Computed values

phosphosilicate glass with one P to eight Si (modelled as Si32P4O74), one H2O molecule, at one cell's lowest site, centred 2.42 Å from the nearest atom of the undisturbed glass, closest contact H to O 1.67 Å, at rest by r²SCAN+rVV10 (remark: the glass is a bond-switching model) -> guest harm. vib. freq. (highest, glass fixed) 3820 cm⁻¹, 2nd highest harmonic frequency of the guest (host atoms fixed) 3450 cm⁻¹, 3rd highest harmonic frequency of the guest (host atoms fixed) 1610 cm⁻¹, 4th highest harmonic vibrational wavenumber of the guest in the rigid glass 700 cm⁻¹, 5th highest harmonic vibrational wavenumber of the guest in the rigid glass 460 cm⁻¹, 6th highest harmonic vibrational wavenumber of the guest in the rigid glass 400 cm⁻¹
reaction Al(O)H(g) + e⁻ → AlH⁺(g) + O⁻(g) + e⁻ by B2GP-PLYP-D3(BJ)//ωB97X-D3(BJ) (remark: not checked against measurements) -> thermodynamic threshold (T = 0 K) 12.00 eV
Si–C bond cleavage by aqueous F⁻ in the low-k organosilicate cluster model SiF₃-CH₃, plus 4 explicit H2O, etchant conc. 1 M, proceeding associatively by PBE0-D3(BJ)/SMD//B3LYP-D4 (remark: this method missed its lab check; the change with temperature is unreliable) -> log10 k (Eyring, per bond, k in s⁻¹, 80 °C, 1 M etchant) -6.5
amorphous SiO₂ after drying, with exposed, strained Si and a free OH coverage of 1.4 per nm², (cyclopentadienyl)tris(dimethylamido)hafnium adsorbed, in-plane cell area 1.45 nm² by transition-state theory on optB88-vdW//r²SCAN+rVV10 (remark: not checked against measurements; one patch of a glass that a learned potential made; the adsorbed molecule has a nearly broken bond; the slab has a lower form) -> Arrhenius desorption activation energy of the intact molecule at 250 °C 3.34 eV, decadic logarithm of the molecular desorption rate constant in s⁻¹ at 150 °C -16.6, decadic logarithm of the molecular desorption rate constant in s⁻¹ at 250 °C -8.9, decadic logarithm of the molecular desorption rate constant in s⁻¹ at 350 °C -3.8, decadic logarithm of the molecular desorption rate constant in s⁻¹ at 450 °C -0.1
hexagonal La₂O₃, Pᵢ migration, path: the lowest for long-range travel within one plane, charge -1 by HSE (remark: not checked against measurements) -> diffusion barrier 1.19 eV, migration volume (positive if pressure raises the barrier) 0.4 Å3, biaxial strain sensitivity of the activation energy for migration, (001) plane, tension positive 122 meV/%, smallest signed change in migration barrier per unit tensile strain over all orientations, uniaxial stress along [100] -36 meV/%, max. dE_m/dε over orientations (uniaxial stress ∥ [100], tensile ε > 0) 134 meV/%
the gas-phase dissociative ionization e⁻ + GeMe2(NH2) → GeMe2 + NH2⁺ + 2 e⁻ by PBE0-D3(BJ)//ωB97X-D3(BJ) (remark: not checked against measurements; a structure keeps a stray imaginary mode) -> thermodynamic threshold (T = 0 K) 13.66 eV
gaseous Mo(CO)(PH3), name: carbonyl(phosphine)molybdenum by ωB97M-V without VV10//ωB97X-D3(BJ) (remark: a ground state's spin is unsure) -> electric dipole moment 4.93 D
In-Sb bond breaking by OH⁻(aq) in InSb modeled as an InCl₂(H₂O)-SbH₂ cluster, extra explicit H2O: 3, etchant: 1 mol/L, reaction type: hydrolysis by LC-ωPBE-D3(BJ)/SMD//B3LYP-D4 (remark: this method missed its lab check; the metal has fewer neighbors than in many solids, so may react far more easily than its film; the metal may hold too few waters; ωB97M-V's barriers on metals are below measured ones) -> free energy of activation ΔG_act (25 °C, max. rise from reactants or any prior minimum) 120.6 kJ mol⁻¹, log10 k (Eyring, per bond, k in s⁻¹, 25 °C, 1 M etchant) -8.3
SiO₂ on (001)-oriented Si, Si dangling bond (backed by three Si, a model of the Pb1 centre) near the interface, 0.6 Å into the Si from interface 2, total charge 0, reaction: Si-H + H′2 → Si-H′ + HH′ by r²SCAN+rVV10 (remark: one path at one site in one model; the same calculation in HSE06 missed its lab check) -> E(initial) w.r.t. isolated passivated site (q = 0) + gas-phase H₂ 0.25 eV, ETS − [E(neutral passivated site) + E(H₂, gas)] 2.75 eV, final-state energy relative to the isolated neutral passivated site and gas-phase H₂ 0.06 eV
hydrogenated amorphous silicon, with 10% H (modelled as H12Si108), reaction Si-Si + H2 → Si-H + H-Si of one molecule with one Si-Si bond, lowest found in a search over such bonds by r²SCAN+rVV10 (remark: barely checked against measurements; a learned potential made the glass; some cells of the glass have a lower form; probably about 0.2 eV too low, to judge by coupled cluster on molecules) -> energy of the activated complex relative to the free gas and the bare glass 0.87 eV
pair of neutral Ir and Pb atoms in vacuum, iridium projectile, lead target at rest, energies in the laboratory system, classical scattering by the repulsive branch of the lowest state identified by scalar-relativistic r²SCAN (remark: not checked against measurements) -> nuclear contribution to the stopping cross section at 193 eV 580 eV Å², nuclear contribution to the stopping cross section at 578 eV 1160 eV Å², nuclear contribution to the stopping cross section at 1928 eV 2290 eV Å², nuclear contribution to the stopping cross section at 5783 eV 3980 eV Å²
Mg (space group Im-3m), r2SCAN structure by PBEsol + Boltzmann transport with a constant relaxation time (remark: the same calculation in r2SCAN missed its lab check on Hall coefficients for a constant mean free path; the lattice has imaginary phonons at 295 K in one or more functionals) -> low-field Hall coefficient R0 at T = 295 K -0.537 ×10⁻¹⁰ m³/C